Calculated properties

ScTaN2 in P63/mmc was studied in r2SCAN, where its average volume per atom equals 11 Å³/atom. Mn3Ni in P-4m2 was studied in r2SCAN, where its average volume per atom equals 13 Å³/atom. Fe6Si2B in P-62m was studied in r2SCAN, where its average volume per atom equals 11 Å³/atom. Within r²SCANh, LaMoO4 in P21/c is found to have an average volume per atom of 13 Å³/atom.